In2SeS in R3m, sheet, 2 layers
functional: PBE+D3(BJ)
calculated smallest direct gap: 1.217 eV

Ta₂Se₅ in Pmmn, no. 59, 2D sheet, number of layers: 1
functional: PBE+D3(BJ)
calculated smallest direct gap: 0.775 eV

TiO2 in P6222, (11-20) surface, 12.4 Å film
functional: hybrid DFT (HSE06)
calculated smallest direct gap: 4.776 eV
experiment: bulk TiO2 (anatase, I41/amd): smallest direct gap 3.5 eV

PbSnSSe(112̄0) surface in R3m, no. 160, 8.4 Å thick film
functional: DFT (PBE)
calculated smallest direct gap: 1.043 eV